With LC-ωPBE-D3(BJ)/SMD//B3LYP-D4, we obtain for the aqueous cleavage of the Si-H bond of SiF3-H by water (helped by NH3) (3 further explicit waters, etchant at 1 mol/L, associative path) (remark: this method missed its lab check; no saddle was found, so a constrained structure stands in for it; in ωB97M-V/SMD it lies below a neighboring minimum, so is no barrier from that side) a first transition-state Gibbs energy referenced to infinitely separated reactants (silicon–oxygen bond formation and 2 hydrogen transfers, 25 °C) of 32.9 kJ mol⁻¹.
With PBE0-D3(BJ)/SMD//B3LYP-D4, we obtain for Ge-O bond breaking by HF(aq) in GeO modeled as a Ge(OH)-OGeOH cluster (3 further explicit waters, etchant at 1 mol/L, associative path) (remark: this method missed its lab check; no saddle was found, so a constrained structure stands in for it) a first transition-state Gibbs energy referenced to infinitely separated reactants (germanium–fluorine bond formation and 2 hydrogen transfers, 25 °C) of 21.3 kJ mol⁻¹ and a Gibbs energy of the fourth transition state relative to the separated reactants (Ge-O forms and Ge-O breaks, 25 °C) of -4.0 kJ/mol.
Calculations on the aqueous oxidation of the Ge-Ge bond of Ge(OGeH3)3-GeH3 (a cluster model of germanium under its native oxide) by H2O2 (3 further explicit waters, etchant at 1 mol/L, multistep oxidation) with LC-ωPBE-D3(BJ)/SMD//B3LYP-D4 (remark: this method missed its lab check; in ωB97M-V/SMD it lies below a neighboring minimum, so is no barrier from that side) yield a first transition-state Gibbs energy referenced to infinitely separated reactants (germanium–oxygen bond formation and 2 hydrogen transfers, 25 °C) of 81.9 kJ mol⁻¹.
With r2SCAN-D4/SMD//B3LYP-D4, we obtain for the wet-etch step in which HF and H3O⁺ in water jointly break the Nb-O bond of the Nb2O5 cluster model NbO(OH)2-ONbO(OH)2 (3 further explicit waters, etchant at 1 mol/L, its parts already together, a path on which the metal first binds the new group) (remark: this method missed its lab check; includes the metal's uptake of water; the metal may hold too few waters; forms with a further bridge, which can be much lower, were left out) a ΔG‡(TS1) vs. separated reactants (Nb–F formation + H transfer, 25 °C) of -26.1 kJ mol⁻¹, an intermediate free energy referenced to the free reactants (bond not yet broken, entering group other than water bonded to the metal, 25 °C) of -78.6 kJ mol⁻¹, a ΔG_TS2 relative to the free reactants (Nb-O breaking, T = 25 °C) of -39.9 kJ mol⁻¹ and a ΔGPC relative to isolated reactants (T = 25 °C) of -64.4 kJ mol⁻¹.
With PBE0-D3(BJ)/SMD//B3LYP-D4, we obtain for F⁻-induced Ge-Ge bond breaking in GeH2(GeH3)-GeH3 (a germanium cluster model) in water (1 further explicit water, etchant at 1 mol/L, direct path with no adduct) (remark: this method missed its lab check; no saddle was found, so a constrained structure stands in for it; in ωB97M-V/SMD it lies below a neighboring minimum, so is no barrier from that side; with so few waters the separated reactants lie too high, so the etchant seems too reactive) a ΔG‡ of the first step (concerted Ge–F formation and Ge–Ge cleavage) measured from the separated reactants at 25 °C of 102.2 kJ mol⁻¹.
With LC-ωPBE-D3(BJ)/SMD//B3LYP-D4, we obtain for ClO⁻ oxidation of the silicon–hydrogen bond of SiH3-H in aqueous medium (3 further explicit waters, etchant at 1 mol/L, multistep oxidation) (remark: this method missed its lab check; no saddle was found, so a constrained structure stands in for it) a first transition-state free energy referenced to the reactants at infinite separation (silicon–oxygen bond formation, 25 °C) of 61.8 kJ mol⁻¹.
Calculations on the oxidation of the Si–Si bond in the silicon cluster model Si(SiH3)F2-SiH3 by HO2⁻ in aqueous solution (6 further explicit waters, etchant at 1 mol/L, multistep oxidation) with PBE0-D3(BJ)/SMD//B3LYP-D4 (remark: this method missed its lab check; no saddle was found, so a constrained structure stands in for it) yield a first transition-state free energy referenced to the reactants at infinite separation (silicon–oxygen bond formation, 25 °C) of 24.2 kJ mol⁻¹.
With PBE0-D3(BJ)/SMD//B3LYP-D4, we obtain for silicon–carbon bond cleavage by the F⁻ ion in water for SiC or SiCO modeled as the cluster SiF3-C(SiH3)3 (3 further explicit waters, etchant at 1 mol/L, associative path) (remark: this method missed its lab check; no saddle was found, so a constrained structure stands in for it; in ωB97M-V/SMD it lies below a neighboring minimum, so is no barrier from that side) a first transition-state free energy referenced to the reactants at infinite separation (silicon–fluorine bond formation, 25 °C) of 40.9 kJ mol⁻¹.
Calculations on Si–H oxidation in Si(SiH3)2F–H (Si model cluster) by ClO⁻(aq) (3 further explicit waters, etchant at 1 mol/L, multistep oxidation) with LC-ωPBE-D3(BJ)/SMD//B3LYP-D4 (remark: this method missed its lab check; no saddle was found, so a constrained structure stands in for it) yield a first transition-state free energy referenced to the reactants at infinite separation (silicon–oxygen bond formation, 25 °C) of 42.4 kJ mol⁻¹.
Calculations on the Zr(OH)3-NHZr(OH)3 + H2O2 reaction (aq, Zr–N cleavage, O–O retained, cluster model of oxidized Zr nitride surface) (3 further explicit waters, etchant at 1 mol/L, a path on which the metal first binds the new group) with ωB97M-V/C-PCM//B3LYP-D4 (remark: this method missed its lab check; includes the metal's uptake of water; the metal may hold too few waters; forms with a further bridge, which can be much lower, were left out) yield a first transition-state free energy referenced to the reactants at infinite separation (zirconium–oxygen bond formation, 25 °C) of -172.6 kJ mol⁻¹, a Gibbs energy ΔG of transition state 2 (transfer of hydrogen) relative to the infinitely separated reactants at 25 °C of -171.1 kJ mol⁻¹ and a third-intermediate free energy relative to infinitely separated reactants (non-water ligand added to the metal, bond still intact, T = 25 °C) of -230.3 kJ mol⁻¹.
With ωB97M-V/C-PCM//B3LYP-D4, we obtain for the aqueous reaction Si(OH)3-OH + H3PO4 (Si-O bond cleavage) (1 further explicit water, etchant at 1 mol/L, associative path) (remark: this method missed its lab check; in ωB97M-V/SMD it lies below a neighboring minimum, so is no barrier from that side) a ΔG‡(TS1) vs. separated reactants (Si–O formation + H transfer, 25 °C) of 44.6 kJ mol⁻¹.
With LC-ωPBE-D3(BJ)/SMD//B3LYP-D4, we obtain for the aqueous cleavage of the Ge-Ge bond of GeH(OH)2-GeH3 (a cluster model of germanium) by NH2O⁻ (3 further explicit waters, etchant at 1 mol/L, associative path) (remark: this method missed its lab check; no saddle was found, so a constrained structure stands in for it) a first transition-state free energy referenced to the reactants at infinite separation (germanium–oxygen bond formation, 25 °C) of 21.6 kJ mol⁻¹.